DFT results

PBEsol predicts that the band of the O-H stretch of weakly hydrogen-bonded OH bonded to Si (one mode per cell) at the reacting site after the step O-H* + O-Ru(EtCp)* → (O)2Ru* + EtCpH (earlier: Ru(EtCp)(dmpd) binds at O-H and loses dmpd as Hdmpd; dmpd = 2,4-dimethylpentadienyl) on a-SiO2 surface at a coverage of 4.1 OH/nm² (1.5 nm² surface cell) (remark: such values missed their lab check in r2SCAN+rVV10; one small patch, and a learned potential made the glass; the product may have lower forms) has an ω_harm of 3629 1/cm.
r2SCAN+rVV10 predicts that a gain peak (mostly the C-O stretch of O bonded to C and Ru) in the infrared difference spectrum (after less before, reacting groups only, field normal to the surface, 20 cm-1 line width) of the step Cu(acac)2 → Cu(acac)* + acac* on bare ruthenium (0001) substrate (1.0 nm² surface cell) (remark: such values missed their lab check in r2SCAN+rVV10; the product may have lower forms) has an ω_harm of 1292 1/cm.
PBEsol at r2SCAN's lattice predicts that a selenium-on-arsenic substitution adjacent to a silicon-on-arsenic substitution in ZB GaAs (charge 0, Cs symmetry, local vibrational mode: the highest of 3) has a harmonic vibrational frequency (64-site supercell, single k-point) of 390 1/cm.
rev-vdW-DF2 predicts that the band of the antisymmetric N-C stretch of CH3 bonded to N (2 modes per cell) at the reacting site after the step N-H* + Hf(NMe2)4 → N-Hf(NMe2)3* + HNMe2 on (0001) surface of β-Si3N4 bearing 6.0 NH2 and 6.0 NH per square nanometer (1.5 nm² surface cell) (remark: such values missed their lab check in r2SCAN+rVV10; the product may have lower forms) has a mean harmonic wavenumber weighted by IR intensity of 1144 1/cm.
PBEsol gives the band of the O-H stretch of weakly hydrogen-bonded OH bonded to two Zn (one mode per cell) at the reacting site after the step O-H* + SiH3(NiPr2) → O-SiH3* + HNiPr2 on a-InGaZnO4 surface at a coverage of 6.9 OH/nm² (1.2 nm² surface cell) (remark: such values missed their lab check in r2SCAN+rVV10; one small patch, and a learned potential made the glass; the product may have lower forms) an ω_harm of 3485 1/cm.
rev-vdW-DF2 predicts that the band of the bend of OH bonded to two Al and Ru (mixed with the bend of OH bonded to two Al; the 3rd highest in wavenumber of 3 such; 2 modes per cell) at the reacting site after the step O-H* + RuCp2 → O-Ru(C5H5)* + CpH on hydroxyl-covered (0001) face of alpha-Al2O3 with 15.3 bridged OH groups/nm² (1.4 nm² surface cell) (remark: such values missed their lab check in r2SCAN+rVV10; the product may have lower forms) has a mean harmonic wavenumber weighted by IR intensity of 859 1/cm.
r2SCAN+rVV10 gives the band of the Ga-O stretch of O bonded to Ga and Mo (one mode per cell) at the reacting site after the step MoO2Cl2 → MoO2Cl* + Cl* on clean β-Ga2O3(010) surface (1.4 nm² surface cell) (remark: such values missed their lab check in r2SCAN+rVV10; other bonds also changed, which the equation doesn't show; the product may have lower forms) an ω_harm of 499 1/cm.
PBEsol predicts that the band of the bend of SiH bonded to three Si (mixed with the wag of NH2 bonded to Si; 2 modes per cell) at the reacting site after the step N-H* + SiMe3(NMe2) → N-SiMe3* + HNMe2 on Si(100)-(2×1), with one NH2 and one H on each dimer, and every NH2 on the same side of the row (1.2 nm² cell) (remark: the product may have lower forms) has a mean harmonic wavenumber weighted by IR intensity of 580 1/cm.
PBEsol at r2SCAN's lattice gives Li on Ga's site next to Mn on Ga's site in wurtzite GaN (P63mc) (charge -2, Cs symmetry, local vibrational mode: the 3rd highest of 8, in a phonon gap) (remark: its lab check passed, but had no case like this) a harmonic vibrational wavenumber of 499 1/cm.
RPBE predicts that C on Ge's site next to In on Ge's site in diamond-cubic Ge (Fd-3m) (at the measured lattice, charge -1, C3v symmetry, local vibrational mode: the 2nd highest of 2, mainly a stretch of In-C) has a harmonic vibrational frequency (64-site supercell, single k-point) of 508 1/cm.
r²SCAN predicts that a carbon-on-arsenic substitution adjacent to a hydrogen interstitial defect in cubic AlAs (charge 0, C3v symmetry, local vibrational mode: the 6th highest of 9, mostly of atoms other than the defect's H and C, 2-fold degenerate, in a phonon gap) (remark: its lab check passed, but had no case like this) has a harmonic vibrational wavenumber of 308 1/cm and a harmonic frequency with the defect's H replaced by D of 301 1/cm.
HSE06 at r2SCAN's lattice gives an arsenic-on-silicon substitution adjacent to the carbon self-interstitial in 4H-SiC (4H polytype, charge 0, Cs symmetry, local vibrational mode: the 2nd highest of 2, mostly of atoms other than the defect's C, in a phonon gap) (remark: its lab check passed, but had no case like this) a harmonic vibrational wavenumber of 725 1/cm.
rev-vdW-DF2 predicts that the band of the symmetric Mo-C stretch of C bonded to Mo and O (one mode per cell) at the reacting site after the step Mo(CO)6 → Mo(CO)5* + CO* on bare tungsten (110) substrate (1.1 nm² surface cell) (remark: such values missed their lab check in r2SCAN+rVV10; the product may have lower forms) has an ω_harm of 403 1/cm.
PBEsol predicts that the band of the antisymmetric Hf-O stretch of O bonded to two Hf and Mo (mixed with the skeletal bend at Mo bonded to Cl and five O; skeletal bend at Hf bonded to seven O; one mode per cell) at the reacting site after the step O-H* + MoO2Cl2 → O-MoO2Cl* + HCl on hydroxylated monoclinic HfO2(001), with 7.6 bridging OH per nm² (1.1 nm² cell) (remark: such values missed their lab check in r2SCAN+rVV10; the product may have lower forms; less sure, as it couples to atoms that were held) has an ω_harm of 642 1/cm.
r²SCAN gives a hafnium-on-germanium substitution adjacent to a silicon-on-germanium substitution in α-quartz GeO2 (#152) (charge 0, C1 symmetry, local vibrational mode: the 8th highest of 9, in a phonon gap) (remark: its lab check passed, but had no case like this) a harmonic vibrational wavenumber of 374 1/cm and a harmonic frequency with the defect's ²⁸Si replaced by ³⁰Si of 372 1/cm.
rev-vdW-DF2 gives the band of the Ir-O stretch of O bonded to Ir and Mo (one mode per cell) at the reacting site after the step MoOCl4 → MoOCl3* + Cl* on bare iridium (111) substrate (1.0 nm² surface cell) (remark: such values missed their lab check in r2SCAN+rVV10; the product may have lower forms) an ω_harm of 398 1/cm.
r2SCAN+rVV10 predicts that the band of the Ge-H stretch of GeH bonded to three Si (one mode per cell) at the reacting site before the step O-H* + MoO2Cl2 → O-MoO2Cl* + HCl on Si0.5Ge0.5(100) in which the dimer Si carries OH and the dimer Ge carries H, alternating sides along the row (1.2 nm² surface cell) (remark: one random arrangement of the alloy) has an ω_harm of 2042 1/cm, an anharmonic frequency (Morse estimate) of 1959 1/cm and a harmonic wavenumber after deuteration (H → D) of 1453 1/cm.
r²SCAN predicts that an aluminum-on-zirconium substitution adjacent to a nitrogen-on-oxygen substitution in HfZrO4 (#7) (polar orthorhombic phase, Hf and Zr in alternate (001) planes, charge +1, at a 3-fold site of O, C1 symmetry, local vibrational mode: the only one, mainly a stretch of O-N) (remark: its lab check passed, but had no case like this) has a harmonic vibrational wavenumber of 919 1/cm, a harmonic LVM frequency (defect nitrogen as ¹⁵N instead of ¹⁴N) of 904 1/cm and a harmonic LVM frequency with one ¹⁶O located 1.43 Å from the defect N replaced by ¹⁸O of 894 1/cm.
r2SCAN+rVV10 gives the band of the rock of CH3 bonded to Ga and Mo (the lower in wavenumber of 2 such; one mode per cell) at the reacting site after the step GaMe3 → GaMe2* + Me* on bare molybdenum (110) substrate (1.1 nm² surface cell) (remark: such values missed their lab check in r2SCAN+rVV10; the product may have lower forms) an ω_harm of 577 1/cm and a harmonic wavenumber after deuteration (H → D) of 447 1/cm.
r²SCAN predicts that a boron-on-aluminum substitution adjacent to the nitrogen self-interstitial in wurtzite AlN (#186) (charge +3, Cs symmetry, local vibrational mode: the 5th highest of 5, mostly of atoms other than the defect's N and B, in a phonon gap) (remark: its lab check passed, but had no case like this; the structure may be metastable in r2SCAN) has a harmonic vibrational wavenumber of 593 1/cm and an ω_harm (defect B: ¹¹B → ¹⁰B) of 595 1/cm.
rev-vdW-DF2 gives the band of the bend of CH bonded to two C and two Ta (mixed with the bend of CH bonded to two C and Ta; C-C stretch of CH bonded to two C and Ta; the 4th highest in wavenumber of 9 such; 2 modes per cell) at the reacting site after the step RuCp2 → Ru(C5H5)* + C5H5* on bare tantalum (110) substrate (1.2 nm² surface cell) (remark: such values missed their lab check in r2SCAN+rVV10; the product may have lower forms) a mean harmonic wavenumber weighted by IR intensity of 994 1/cm.
RPBE predicts that a nitrogen-on-sulfur substitution adjacent to a sulfur monovacancy in 2H-MoS2 (#194) (2H polytype, at the measured lattice, charge -1, C3v symmetry, local vibrational mode: the highest of 2, 2-fold degenerate) has a harmonic vibrational wavenumber of 652 1/cm.
rev-vdW-DF2 predicts that the band of the antisymmetric C-H stretch of CH3 bonded to N (2 modes per cell) at the reacting site after the step SiMe3(NMe2) → SiMe3* + NMe2* on bare Rh(111) (1.0 nm² cell) (remark: such values missed their lab check in r2SCAN+rVV10; the product may have lower forms) has a mean harmonic wavenumber weighted by IR intensity of 2957 1/cm.
r2SCAN+rVV10 gives a gain peak (mostly the rock of CH3 bonded to N; the 3rd highest in wavenumber of 3 such) in the infrared difference spectrum (after less before, reacting groups only, field normal to the surface, 20 cm-1 line width) of the step C-H* + Hf(NMe2)4 → C-Hf(NMe2)3* + HNMe2 on diamond C(111):H surface (one H per top-layer C) (0.9 nm² surface cell) (remark: the product may have lower forms) an ω_harm of 1076 1/cm.